Relaxed structures from a DFT study of Rh(cod)Cp adsorbed on Rh(211) precovered with 7.9 NH per nm²

They can include metastable forms and reference structures, such as a clean host or a free molecule. Learned potentials proposed many of the starting structures, and made any amorphous part.

A slab (C13H31N14Rh121), relaxed in rev-vdW-DF2 with the first 60 atoms held:
179
Lattice="13.4753 0 0 -2.6951 13.2031 0 0 0 30" pbc="T T F"
Rh 6.738 0 6
Rh -0.27 1.32 6
Rh 6.199 2.641 6
Rh -0.808 3.961 6
Rh 5.66 5.281 6
Rh -1.347 6.601 6
Rh 5.121 7.922 6
Rh -1.887 9.242 6
Rh 4.582 10.562 6
Rh -2.426 11.883 6
Rh 2.156 0.44 6.778
Rh 8.624 1.76 6.778
Rh 1.617 3.081 6.778
Rh 8.085 4.401 6.778
Rh 1.078 5.721 6.778
Rh 7.546 7.042 6.778
Rh 0.539 8.362 6.778
Rh 7.007 9.682 6.778
Rh 0 11.002 6.778
Rh 6.468 12.323 6.778
Rh 11.05 0.88 7.556
Rh 4.043 2.2 7.556
Rh 10.511 3.521 7.556
Rh 3.504 4.841 7.556
Rh 9.972 6.161 7.556
Rh 2.965 7.482 7.556
Rh 9.433 8.802 7.556
Rh 2.426 10.122 7.556
Rh 8.894 11.443 7.556
Rh 1.887 12.763 7.556
Rh 0 0 8.334
Rh 6.468 1.32 8.334
Rh -0.539 2.641 8.334
Rh 5.929 3.961 8.334
Rh -1.078 5.281 8.334
Rh 5.39 6.601 8.334
Rh -1.617 7.922 8.334
Rh 4.851 9.242 8.334
Rh -2.156 10.562 8.334
Rh 4.312 11.883 8.334
Rh 8.894 0.44 9.112
Rh 1.887 1.76 9.112
Rh 8.355 3.081 9.112
Rh 1.347 4.401 9.112
Rh 7.816 5.721 9.112
Rh 0.808 7.042 9.112
Rh 7.277 8.362 9.112
Rh 0.27 9.682 9.112
Rh 6.738 11.002 9.112
Rh -0.269 12.323 9.112
Rh 4.312 0.88 9.89
Rh 10.78 2.2 9.89
Rh 3.773 3.521 9.89
Rh 10.241 4.841 9.89
Rh 3.234 6.161 9.89
Rh 9.702 7.482 9.89
Rh 2.695 8.802 9.89
Rh 9.163 10.122 9.89
Rh 2.156 11.443 9.89
Rh 8.624 12.763 9.89
Rh 6.738 0.002 10.629
Rh 12.652 3.958 10.643
Rh 5.644 5.277 10.637
Rh -1.887 9.238 10.625
Rh 13.189 1.322 10.679
Rh 6.187 2.644 10.668
Rh 12.11 6.598 10.67
Rh 5.101 7.916 10.677
Rh 4.573 10.565 10.67
Rh 11.042 11.885 10.665
Rh 2.157 0.446 11.387
Rh 8.604 1.766 11.426
Rh 8.065 4.404 11.434
Rh 1.051 5.72 11.432
Rh 7.516 7.037 11.415
Rh 0.523 8.357 11.43
Rh 7.003 9.683 11.391
Rh -0.021 11.003 11.405
Rh 1.59 3.058 11.457
Rh 6.454 12.304 11.454
Rh 9.985 6.16 12.149
Rh 11.059 0.877 12.181
Rh 4.044 2.206 12.171
Rh 10.477 3.522 12.162
Rh 3.481 4.831 12.153
Rh 2.961 7.483 12.19
Rh 9.405 8.8 12.176
Rh 2.442 10.119 12.159
Rh 8.898 11.448 12.177
Rh 1.861 12.767 12.177
Rh 6.495 1.331 13.029
Rh -1.601 7.921 13.034
Rh -2.135 10.521 13.004
Rh 4.304 11.918 13.019
Rh 12.881 2.669 13.076
Rh 5.908 3.952 13.081
Rh 12.378 5.297 13.089
Rh 5.366 6.556 13.057
Rh 4.783 9.221 13.069
Rh 10.719 13.192 13.073
Rh 8.921 0.457 13.723
Rh 1.352 4.395 13.745
Rh 7.868 5.768 13.718
Rh 0.297 9.739 13.728
Rh -0.281 12.327 13.742
Rh 8.278 3.091 13.795
Rh 0.776 7.039 13.766
Rh 7.267 8.351 13.752
Rh 1.858 1.757 13.88
Rh 6.679 10.972 13.926
Rh 4.393 0.883 14.538
Rh 9.234 10.115 14.525
Rh 2.195 11.492 14.54
N 12.148 3.895 14.571
N 5.177 5.177 14.575
Rh 9.746 7.534 14.551
Rh 2.653 8.834 14.606
N 11.021 9.12 14.599
Rh 8.618 12.763 14.592
N 3.47 13.079 14.603
N 1.028 0.145 14.682
Rh 10.762 2.262 14.703
Rh 3.82 3.547 14.732
Rh 10.239 4.864 14.729
Rh 3.255 6.159 14.703
N 5.858 9.337 14.692
N 9.926 0.658 15.433
H -0.728 4.003 15.398
H 5.78 5.316 15.395
N 8.829 6.069 15.431
N 1.819 7.272 15.429
H -1.845 9.245 15.418
N 1.29 10.025 15.432
H 4.082 13.201 15.418
N 3.061 1.905 15.49
N 9.252 3.31 15.488
N 2.3 4.596 15.477
N 7.928 11.156 15.506
H 0.74 0.086 15.671
H 5.503 9.219 15.65
H 9.537 0.579 16.382
H 2.666 1.743 16.426
H 8.851 3.22 16.431
H 1.893 4.54 16.42
H 8.427 6.017 16.373
H 1.419 7.186 16.372
H 0.864 9.991 16.369
H 11.074 11.23 16.405
H 0.372 2.453 16.547
H 7.564 11.044 16.46
H 0.13 12.196 16.67
H 12.448 0.565 16.916
C -1.812 11.268 17.325
C -0.097 2.462 17.547
H 12.534 3.181 17.484
C -0.49 11.78 17.465
C 12.855 1.063 17.81
H 1.671 3.592 18.147
C 0.934 2.907 18.599
C 11.227 10.768 18.603
H 10.265 10.299 18.8
Rh -1.872 13.029 18.764
C -0.143 11.665 18.853
H 2.755 1.689 18.993
H 8.932 13.006 19.047
C 12.348 0.629 19.069
C 1.678 1.718 19.201
H 0.807 11.963 19.294
H 0.451 3.486 19.402
C -1.214 10.988 19.542
H 12.084 2.591 19.93
C 12.237 1.556 20.276
C 1.249 1.078 20.404
H -1.23 10.72 20.595
H 11.337 1.297 20.855
H 2.032 0.618 21.018
C 0.003 1.458 21.18
H 0.162 2.398 21.745
H 13.309 0.673 21.934

A slab (C13H31N14Rh121), relaxed in rev-vdW-DF2 with the first 60 atoms held:
179
Lattice="13.4753 0 0 -2.6951 13.2031 0 0 0 30" pbc="T T F"
Rh 6.738 0 6
Rh -0.27 1.32 6
Rh 6.199 2.641 6
Rh -0.808 3.961 6
Rh 5.66 5.281 6
Rh -1.347 6.601 6
Rh 5.121 7.922 6
Rh -1.887 9.242 6
Rh 4.582 10.562 6
Rh -2.426 11.883 6
Rh 2.156 0.44 6.778
Rh 8.624 1.76 6.778
Rh 1.617 3.081 6.778
Rh 8.085 4.401 6.778
Rh 1.078 5.721 6.778
Rh 7.546 7.042 6.778
Rh 0.539 8.362 6.778
Rh 7.007 9.682 6.778
Rh 0 11.002 6.778
Rh 6.468 12.323 6.778
Rh 11.05 0.88 7.556
Rh 4.043 2.2 7.556
Rh 10.511 3.521 7.556
Rh 3.504 4.841 7.556
Rh 9.972 6.161 7.556
Rh 2.965 7.482 7.556
Rh 9.433 8.802 7.556
Rh 2.426 10.122 7.556
Rh 8.894 11.443 7.556
Rh 1.887 12.763 7.556
Rh 0 0 8.334
Rh 6.468 1.32 8.334
Rh -0.539 2.641 8.334
Rh 5.929 3.961 8.334
Rh -1.078 5.281 8.334
Rh 5.39 6.601 8.334
Rh -1.617 7.922 8.334
Rh 4.851 9.242 8.334
Rh -2.156 10.562 8.334
Rh 4.312 11.883 8.334
Rh 8.894 0.44 9.112
Rh 1.887 1.76 9.112
Rh 8.355 3.081 9.112
Rh 1.347 4.401 9.112
Rh 7.816 5.721 9.112
Rh 0.808 7.042 9.112
Rh 7.277 8.362 9.112
Rh 0.27 9.682 9.112
Rh 6.738 11.002 9.112
Rh -0.269 12.323 9.112
Rh 4.312 0.88 9.89
Rh 10.78 2.2 9.89
Rh 3.773 3.521 9.89
Rh 10.241 4.841 9.89
Rh 3.234 6.161 9.89
Rh 9.702 7.482 9.89
Rh 2.695 8.802 9.89
Rh 9.163 10.122 9.89
Rh 2.156 11.443 9.89
Rh 8.624 12.763 9.89
Rh 6.73 0.005 10.643
Rh -0.793 3.964 10.615
Rh -1.34 6.603 10.639
Rh 11.584 9.237 10.622
Rh 13.19 1.322 10.667
Rh 6.18 2.641 10.685
Rh 5.642 5.276 10.666
Rh 5.101 7.917 10.681
Rh 4.567 10.567 10.669
Rh 11.034 11.88 10.663
Rh 2.147 0.437 11.386
Rh 8.608 1.757 11.404
Rh 8.081 4.412 11.405
Rh 1.055 5.724 11.428
Rh 7.524 7.039 11.415
Rh 0.517 8.359 11.428
Rh 6.995 9.686 11.387
Rh -0.029 10.999 11.401
Rh 1.597 3.055 11.455
Rh 6.442 12.301 11.46
Rh 11.06 0.869 12.166
Rh 4.017 2.205 12.184
Rh 10.489 3.531 12.165
Rh 3.485 4.827 12.187
Rh 9.977 6.169 12.156
Rh 2.959 7.479 12.189
Rh 9.394 8.788 12.18
Rh 2.427 10.111 12.155
Rh 8.882 11.447 12.182
Rh 1.85 12.76 12.18
Rh 12.907 2.672 13.007
Rh -1.073 5.287 13.031
Rh 11.854 7.912 13.024
Rh 11.319 10.504 12.999
Rh 4.292 11.918 13.015
Rh 6.473 1.293 13.128
Rh 5.311 6.608 13.086
Rh 4.76 9.233 13.074
Rh 10.701 13.173 13.059
Rh 5.858 3.959 13.247
Rh 8.947 0.458 13.746
Rh 8.432 3.122 13.742
Rh 1.317 4.391 13.731
Rh 7.251 8.398 13.737
Rh 0.271 9.723 13.724
Rh -0.312 12.297 13.736
Rh 0.729 7.044 13.766
Rh 1.787 1.71 13.919
Rh 7.877 5.798 13.853
Rh 6.661 10.996 13.945
Rh 10.804 2.27 14.544
N 6.718 2.691 14.505
N 6.06 5.489 14.514
Rh 9.206 10.127 14.53
Rh 2.167 11.445 14.527
Rh 4.298 0.807 14.556
Rh 3.659 3.461 14.623
N 12.075 3.873 14.594
Rh 10.285 4.862 14.556
Rh 3.151 6.165 14.599
Rh 9.741 7.531 14.563
Rh 2.62 8.814 14.608
N 10.993 9.134 14.61
Rh 8.591 12.789 14.606
N 0.978 0.078 14.69
N 5.836 9.362 14.697
N 3.407 13.016 14.65
H -0.785 3.989 15.409
N 1.772 7.266 15.45
H -1.858 9.264 15.418
N 1.253 9.998 15.44
N 9.928 0.787 15.453
N 2.998 1.845 15.544
H 6.397 2.563 15.476
N 2.317 4.609 15.459
H 5.75 5.458 15.495
N 8.987 5.985 15.505
N 7.913 11.181 15.526
H 4.029 13.124 15.46
H 0.681 0.005 15.674
H 5.487 9.233 15.657
H 9.547 0.737 16.406
H 1.902 4.555 16.398
H 1.386 7.187 16.4
H 0.823 9.962 16.374
H 11.024 11.205 16.398
H 2.591 1.683 16.476
H 0.365 2.457 16.532
H 8.636 5.917 16.467
H 7.552 11.068 16.482
H 0.086 12.147 16.728
H 12.424 0.574 16.853
C -1.885 11.242 17.331
C -0.123 2.46 17.524
H 12.515 3.186 17.455
C -0.56 11.738 17.506
C 12.811 1.064 17.762
H 1.656 3.552 18.162
C 0.892 2.887 18.6
C 11.113 10.751 18.598
H 10.14 10.296 18.768
Rh -1.965 13.01 18.76
C -0.255 11.624 18.904
C 12.256 0.634 19.001
H 8.83 13.02 18.952
H 2.678 1.642 19.062
C 1.594 1.687 19.229
H 0.402 3.482 19.387
H 0.685 11.913 19.372
C -1.353 10.962 19.564
H 11.992 2.601 19.848
C 12.115 1.564 20.201
C 1.113 1.053 20.416
H -1.403 10.7 20.617
H 11.19 1.323 20.747
H 1.867 0.58 21.056
C -0.155 1.447 21.148
H -0.003 2.384 21.721
H 13.114 0.663 21.894

A slab (C13H31N14Rh121), relaxed in rev-vdW-DF2 with the first 60 atoms held:
179
Lattice="13.4753 0 0 -2.6951 13.2031 0 0 0 30" pbc="T T F"
Rh 6.738 0 6
Rh -0.27 1.32 6
Rh 6.199 2.641 6
Rh -0.808 3.961 6
Rh 5.66 5.281 6
Rh -1.347 6.601 6
Rh 5.121 7.922 6
Rh -1.887 9.242 6
Rh 4.582 10.562 6
Rh -2.426 11.883 6
Rh 2.156 0.44 6.778
Rh 8.624 1.76 6.778
Rh 1.617 3.081 6.778
Rh 8.085 4.401 6.778
Rh 1.078 5.721 6.778
Rh 7.546 7.042 6.778
Rh 0.539 8.362 6.778
Rh 7.007 9.682 6.778
Rh 0 11.002 6.778
Rh 6.468 12.323 6.778
Rh 11.05 0.88 7.556
Rh 4.043 2.2 7.556
Rh 10.511 3.521 7.556
Rh 3.504 4.841 7.556
Rh 9.972 6.161 7.556
Rh 2.965 7.482 7.556
Rh 9.433 8.802 7.556
Rh 2.426 10.122 7.556
Rh 8.894 11.443 7.556
Rh 1.887 12.763 7.556
Rh 0 0 8.334
Rh 6.468 1.32 8.334
Rh -0.539 2.641 8.334
Rh 5.929 3.961 8.334
Rh -1.078 5.281 8.334
Rh 5.39 6.601 8.334
Rh -1.617 7.922 8.334
Rh 4.851 9.242 8.334
Rh -2.156 10.562 8.334
Rh 4.312 11.883 8.334
Rh 8.894 0.44 9.112
Rh 1.887 1.76 9.112
Rh 8.355 3.081 9.112
Rh 1.347 4.401 9.112
Rh 7.816 5.721 9.112
Rh 0.808 7.042 9.112
Rh 7.277 8.362 9.112
Rh 0.27 9.682 9.112
Rh 6.738 11.002 9.112
Rh -0.269 12.323 9.112
Rh 4.312 0.88 9.89
Rh 10.78 2.2 9.89
Rh 3.773 3.521 9.89
Rh 10.241 4.841 9.89
Rh 3.234 6.161 9.89
Rh 9.702 7.482 9.89
Rh 2.695 8.802 9.89
Rh 9.163 10.122 9.89
Rh 2.156 11.443 9.89
Rh 8.624 12.763 9.89
Rh -0.798 3.96 10.619
Rh 11.567 9.231 10.636
Rh 11.034 11.884 10.637
Rh 6.728 0.002 10.67
Rh 13.195 1.328 10.66
Rh 6.184 2.637 10.691
Rh 5.651 5.275 10.655
Rh 12.113 6.587 10.668
Rh 5.105 7.912 10.667
Rh 4.566 10.571 10.652
Rh 2.152 0.443 11.392
Rh 8.611 1.761 11.435
Rh 1.596 3.066 11.445
Rh 8.073 4.412 11.433
Rh 1.066 5.717 11.413
Rh 7.537 7.044 11.425
Rh 0.525 8.358 11.405
Rh 6.994 9.674 11.412
Rh -0.018 11.023 11.421
Rh 6.431 12.316 11.443
Rh 3.5 4.842 12.148
Rh 2.408 10.117 12.141
Rh 11.058 0.891 12.154
Rh 4.011 2.193 12.191
Rh 10.499 3.524 12.164
Rh 9.996 6.179 12.184
Rh 2.968 7.475 12.165
Rh 8.903 11.426 12.212
Rh 1.862 12.768 12.165
Rh 9.435 8.799 12.257
Rh -2.145 10.523 12.922
Rh 12.901 2.666 13.045
Rh 11.842 7.902 12.999
Rh 4.877 9.229 13.032
Rh 10.717 13.199 12.985
Rh 6.471 1.29 13.135
Rh 5.892 4.004 13.129
Rh 12.386 5.282 13.056
Rh 5.425 6.639 13.082
Rh 4.301 11.864 13.133
Rh 1.349 4.413 13.726
Rh 7.931 5.828 13.735
Rh 0.753 7.044 13.704
Rh 0.218 9.677 13.684
Rh 6.854 10.969 13.733
Rh 8.991 0.435 13.764
Rh 1.835 1.765 13.816
Rh 7.284 8.418 13.779
Rh -0.328 12.274 13.838
Rh 8.461 3.132 13.889
N 6.664 2.758 14.455
N 4.141 10.323 14.545
Rh 8.645 12.734 14.491
N 0.936 0.191 14.63
N 12.209 3.875 14.575
N 5.141 5.273 14.581
Rh 9.305 10.266 14.609
N 3.553 13.129 14.641
Rh 4.344 0.826 14.739
Rh 10.881 2.201 14.721
Rh 3.761 3.603 14.733
Rh 10.336 4.902 14.703
Rh 3.239 6.159 14.707
Rh 2.688 8.827 14.657
Rh 9.716 7.646 14.89
Rh 2.236 11.409 14.856
N 2.969 1.992 15.445
H 6.303 2.673 15.42
H -0.654 3.994 15.391
H 5.727 5.346 15.422
N 1.764 7.256 15.359
N 1.165 9.849 15.409
H 4.741 10.43 15.365
H -1.538 10.737 15.434
H 6.861 0.056 15.455
N 10.033 0.574 15.477
N 2.247 4.62 15.496
N 8.877 5.987 15.454
N 0.738 12.475 15.536
H 0.574 0.136 15.594
N 9.481 3.323 15.582
H -1.144 8.117 15.628
C 11.165 10.05 15.788
C 11.389 8.597 15.903
H 1.369 7.197 16.305
H 4.498 7.991 16.274
H 0.744 9.732 16.341
H 9.676 0.506 16.44
H 2.54 1.892 16.374
H 1.863 4.561 16.449
H 8.51 5.793 16.396
H 6.494 6.721 16.445
Rh 7.811 9.061 16.427
H 6.022 11.148 16.351
H 9.097 3.249 16.535
H 0.32 12.409 16.473
C 10.14 10.416 16.709
C 10.471 8.097 16.884
C 6.393 7.573 17.126
C 6.165 10.38 17.126
H 9.981 11.429 17.076
C 4.996 8.124 17.25
H 4.023 10.057 17.22
H 10.605 7.156 17.422
C 9.704 9.222 17.432
C 4.949 9.615 17.626
H 7.919 11.434 17.74
C 7.292 10.56 17.943
H 4.406 7.52 17.97
H 8.201 7.013 18.142
C 7.385 7.743 18.112
H 9.519 9.261 18.505
H 4.881 9.741 18.72
C 7.13 8.475 19.424
C 7.364 10.007 19.351
H 6.098 8.269 19.751
H 8.347 10.256 19.779
H 6.629 10.532 19.989
H 7.781 8.05 20.203

A slab (C13H31N14Rh121), relaxed in rev-vdW-DF2 with the first 60 atoms held:
179
Lattice="13.4753 0 0 -2.6951 13.2031 0 0 0 30" pbc="T T F"
Rh 6.738 0 6
Rh -0.27 1.32 6
Rh 6.199 2.641 6
Rh -0.808 3.961 6
Rh 5.66 5.281 6
Rh -1.347 6.601 6
Rh 5.121 7.922 6
Rh -1.887 9.242 6
Rh 4.582 10.562 6
Rh -2.426 11.883 6
Rh 2.156 0.44 6.778
Rh 8.624 1.76 6.778
Rh 1.617 3.081 6.778
Rh 8.085 4.401 6.778
Rh 1.078 5.721 6.778
Rh 7.546 7.042 6.778
Rh 0.539 8.362 6.778
Rh 7.007 9.682 6.778
Rh 0 11.002 6.778
Rh 6.468 12.323 6.778
Rh 11.05 0.88 7.556
Rh 4.043 2.2 7.556
Rh 10.511 3.521 7.556
Rh 3.504 4.841 7.556
Rh 9.972 6.161 7.556
Rh 2.965 7.482 7.556
Rh 9.433 8.802 7.556
Rh 2.426 10.122 7.556
Rh 8.894 11.443 7.556
Rh 1.887 12.763 7.556
Rh 0 0 8.334
Rh 6.468 1.32 8.334
Rh -0.539 2.641 8.334
Rh 5.929 3.961 8.334
Rh -1.078 5.281 8.334
Rh 5.39 6.601 8.334
Rh -1.617 7.922 8.334
Rh 4.851 9.242 8.334
Rh -2.156 10.562 8.334
Rh 4.312 11.883 8.334
Rh 8.894 0.44 9.112
Rh 1.887 1.76 9.112
Rh 8.355 3.081 9.112
Rh 1.347 4.401 9.112
Rh 7.816 5.721 9.112
Rh 0.808 7.042 9.112
Rh 7.277 8.362 9.112
Rh 0.27 9.682 9.112
Rh 6.738 11.002 9.112
Rh -0.269 12.323 9.112
Rh 4.312 0.88 9.89
Rh 10.78 2.2 9.89
Rh 3.773 3.521 9.89
Rh 10.241 4.841 9.89
Rh 3.234 6.161 9.89
Rh 9.702 7.482 9.89
Rh 2.695 8.802 9.89
Rh 9.163 10.122 9.89
Rh 2.156 11.443 9.89
Rh 8.624 12.763 9.89
Rh 6.733 0.003 10.643
Rh -0.792 3.966 10.616
Rh 11.585 9.239 10.627
Rh 13.191 1.321 10.666
Rh 6.179 2.641 10.684
Rh 5.641 5.273 10.654
Rh 12.113 6.602 10.659
Rh 5.099 7.914 10.681
Rh 4.569 10.568 10.672
Rh 11.038 11.882 10.667
Rh 2.15 0.439 11.385
Rh 8.611 1.757 11.405
Rh 8.072 4.411 11.413
Rh 1.056 5.724 11.427
Rh 7.508 7.036 11.426
Rh 0.518 8.357 11.431
Rh 6.999 9.683 11.391
Rh -0.026 11.002 11.404
Rh 1.595 3.057 11.45
Rh 6.447 12.301 11.462
Rh 9.989 6.17 12.139
Rh 11.067 0.871 12.168
Rh 4.008 2.195 12.18
Rh 10.492 3.527 12.165
Rh 3.481 4.831 12.156
Rh 2.954 7.486 12.191
Rh 9.394 8.794 12.182
Rh 2.434 10.116 12.158
Rh 8.889 11.447 12.184
Rh 1.858 12.765 12.181
Rh 12.911 2.676 13.006
Rh -1.072 5.292 13.042
Rh 11.854 7.917 13.04
Rh 11.324 10.512 13.005
Rh 4.3 11.921 13.019
Rh 6.488 1.307 13.134
Rh 5.36 6.563 13.067
Rh 4.772 9.226 13.07
Rh 10.709 13.186 13.069
Rh 5.874 3.966 13.175
Rh 8.954 0.454 13.747
Rh 8.44 3.135 13.75
Rh 1.327 4.398 13.735
Rh 7.89 5.789 13.749
Rh 0.278 9.73 13.726
Rh -0.305 12.313 13.741
Rh 0.762 7.04 13.755
Rh 7.252 8.355 13.757
Rh 1.833 1.753 13.878
Rh 6.669 10.98 13.944
Rh 10.807 2.271 14.544
N 6.715 2.738 14.488
Rh 9.215 10.122 14.533
Rh 2.175 11.459 14.529
Rh 4.309 0.823 14.563
N 12.071 3.883 14.591
Rh 10.272 4.858 14.573
N 5.101 5.244 14.623
Rh 9.725 7.517 14.575
Rh 2.634 8.825 14.613
N 10.992 9.108 14.612
Rh 8.596 12.784 14.604
N 1.007 0.137 14.681
Rh 3.206 6.151 14.726
N 5.844 9.342 14.697
N 3.42 13.03 14.651
Rh 3.731 3.561 14.769
H -0.79 3.99 15.407
H 5.707 5.377 15.442
N 8.9 5.964 15.45
N 1.773 7.278 15.436
H -1.866 9.24 15.424
N 1.262 10.008 15.436
N 9.935 0.784 15.451
N 3.016 1.893 15.516
H 6.367 2.633 15.454
N 2.215 4.601 15.5
N 7.917 11.175 15.522
H 4.04 13.133 15.463
H 0.723 0.072 15.671
H 5.489 9.219 15.654
H -2.233 11.215 16.306
H 9.555 0.735 16.405
H 2.576 1.731 16.432
H 1.796 4.556 16.438
H 8.546 5.896 16.41
H 1.364 7.202 16.375
H 0.833 9.977 16.372
H 0.261 2.38 16.516
H 7.56 11.059 16.479
H 0.243 12.231 16.787
H 12.403 0.437 16.856
C -1.716 11.24 17.267
H 12.38 3.053 17.434
C -0.225 2.367 17.509
C -0.424 11.779 17.522
C 12.775 0.949 17.759
H 1.496 3.551 18.138
C 11.234 10.708 18.498
C 0.771 2.846 18.579
H 10.269 10.216 18.606
Rh -1.931 12.966 18.744
C -0.183 11.639 18.932
C 12.255 0.495 19.004
H 2.623 1.693 19.02
H 8.87 12.847 18.965
C 1.541 1.684 19.201
H 0.255 3.413 19.37
C -1.287 10.923 19.52
H 0.723 11.946 19.452
H 11.901 2.446 19.856
C 12.082 1.417 20.206
C 1.105 1.028 20.393
H -1.377 10.626 20.562
H 11.178 1.128 20.764
H 1.888 0.594 21.026
C -0.172 1.363 21.139
H -0.06 2.308 21.707
H 13.145 0.573 21.89

A slab (C13H31N14Rh121), relaxed in rev-vdW-DF2 with the first 60 atoms held:
179
Lattice="13.4753 0 0 -2.6951 13.2031 0 0 0 30" pbc="T T F"
Rh 6.738 0 6
Rh -0.27 1.32 6
Rh 6.199 2.641 6
Rh -0.808 3.961 6
Rh 5.66 5.281 6
Rh -1.347 6.601 6
Rh 5.121 7.922 6
Rh -1.887 9.242 6
Rh 4.582 10.562 6
Rh -2.426 11.883 6
Rh 2.156 0.44 6.778
Rh 8.624 1.76 6.778
Rh 1.617 3.081 6.778
Rh 8.085 4.401 6.778
Rh 1.078 5.721 6.778
Rh 7.546 7.042 6.778
Rh 0.539 8.362 6.778
Rh 7.007 9.682 6.778
Rh 0 11.002 6.778
Rh 6.468 12.323 6.778
Rh 11.05 0.88 7.556
Rh 4.043 2.2 7.556
Rh 10.511 3.521 7.556
Rh 3.504 4.841 7.556
Rh 9.972 6.161 7.556
Rh 2.965 7.482 7.556
Rh 9.433 8.802 7.556
Rh 2.426 10.122 7.556
Rh 8.894 11.443 7.556
Rh 1.887 12.763 7.556
Rh 0 0 8.334
Rh 6.468 1.32 8.334
Rh -0.539 2.641 8.334
Rh 5.929 3.961 8.334
Rh -1.078 5.281 8.334
Rh 5.39 6.601 8.334
Rh -1.617 7.922 8.334
Rh 4.851 9.242 8.334
Rh -2.156 10.562 8.334
Rh 4.312 11.883 8.334
Rh 8.894 0.44 9.112
Rh 1.887 1.76 9.112
Rh 8.355 3.081 9.112
Rh 1.347 4.401 9.112
Rh 7.816 5.721 9.112
Rh 0.808 7.042 9.112
Rh 7.277 8.362 9.112
Rh 0.27 9.682 9.112
Rh 6.738 11.002 9.112
Rh -0.269 12.323 9.112
Rh 4.312 0.88 9.89
Rh 10.78 2.2 9.89
Rh 3.773 3.521 9.89
Rh 10.241 4.841 9.89
Rh 3.234 6.161 9.89
Rh 9.702 7.482 9.89
Rh 2.695 8.802 9.89
Rh 9.163 10.122 9.89
Rh 2.156 11.443 9.89
Rh 8.624 12.763 9.89
Rh 6.737 0.001 10.629
Rh 12.651 3.958 10.645
Rh 5.644 5.277 10.636
Rh -1.887 9.238 10.625
Rh 13.189 1.323 10.681
Rh 6.188 2.644 10.667
Rh 12.11 6.598 10.669
Rh 5.101 7.916 10.676
Rh 4.573 10.565 10.669
Rh 11.042 11.885 10.666
Rh 2.157 0.445 11.388
Rh 8.605 1.766 11.425
Rh 8.064 4.404 11.434
Rh 1.05 5.721 11.431
Rh 7.516 7.037 11.414
Rh 0.522 8.358 11.43
Rh 7.003 9.683 11.39
Rh -0.022 11.004 11.407
Rh 1.59 3.059 11.457
Rh 6.454 12.303 11.454
Rh 9.984 6.159 12.148
Rh 11.059 0.877 12.181
Rh 4.046 2.206 12.17
Rh 10.477 3.522 12.163
Rh 3.481 4.831 12.152
Rh 2.96 7.483 12.188
Rh 9.404 8.799 12.174
Rh 2.442 10.119 12.159
Rh 8.899 11.448 12.178
Rh 1.86 12.766 12.177
Rh 6.496 1.331 13.025
Rh -1.602 7.92 13.033
Rh -2.135 10.523 13.005
Rh 4.303 11.917 13.021
Rh 12.88 2.67 13.085
Rh 5.906 3.951 13.08
Rh 12.377 5.297 13.091
Rh 5.366 6.556 13.055
Rh 4.783 9.22 13.068
Rh 10.72 13.193 13.076
Rh 8.922 0.456 13.721
Rh 1.353 4.397 13.745
Rh 7.864 5.766 13.716
Rh 0.296 9.739 13.729
Rh 8.275 3.089 13.792
Rh 0.775 7.039 13.765
Rh 7.267 8.351 13.75
Rh -0.281 12.325 13.753
Rh 1.863 1.756 13.867
Rh 6.678 10.971 13.926
Rh 4.398 0.883 14.537
Rh 9.742 7.529 14.547
Rh 9.238 10.111 14.527
Rh 2.195 11.492 14.543
N 12.139 3.901 14.578
N 5.178 5.178 14.575
Rh 2.654 8.834 14.604
N 11.019 9.109 14.594
Rh 8.618 12.761 14.592
N 3.472 13.076 14.603
N 1.03 0.154 14.685
Rh 10.757 2.259 14.706
Rh 3.82 3.55 14.735
Rh 10.233 4.862 14.724
Rh 3.257 6.163 14.7
N 5.857 9.335 14.692
N 9.925 0.652 15.436
H -0.754 4.028 15.416
H 5.783 5.319 15.393
N 8.824 6.067 15.429
N 1.819 7.272 15.428
H -1.847 9.223 15.413
N 1.289 10.023 15.433
H 4.084 13.198 15.418
N 3.063 1.903 15.481
N 9.245 3.309 15.487
N 2.302 4.605 15.476
N 7.927 11.151 15.499
H 0.73 0.128 15.672
H 5.504 9.216 15.65
H 0.516 2.592 16.26
H 9.51 0.558 16.373
H 2.653 1.727 16.408
H 8.838 3.229 16.428
H 1.873 4.561 16.409
H 8.424 6.015 16.373
H 1.42 7.18 16.371
H 0.89 9.974 16.378
H -1.742 11.017 16.436
H 7.59 11.034 16.463
H 0.138 12.26 16.855
H 10.034 12.536 16.885
C 0.313 2.675 17.329
H 11.622 2.123 17.446
C -1.697 11.303 17.501
C -0.305 11.895 17.798
C 10.653 12.3 17.766
C 12.536 2.399 17.973
H -1.876 10.381 18.082
H 2.302 3.233 18.229
H 0.389 11.113 18.175
C 1.245 3 18.359
H 3.181 0.552 18.674
Rh 0.498 0.893 18.719
C -0.349 13.05 18.776
C 9.997 12.445 19.025
H 8.955 12.792 18.987
C 12.675 2.659 19.382
C 0.549 3.007 19.62
H 11.891 2.576 20.13
H -1.133 10.816 20.08
C -0.976 12.968 20.052
H 9.957 10.63 20.215
C 10.343 11.667 20.277
H 0.992 3.237 20.586
C -1.622 11.681 20.555
H 2.092 0.437 20.833
H 9.817 12.142 21.121
H -1.44 11.575 21.635
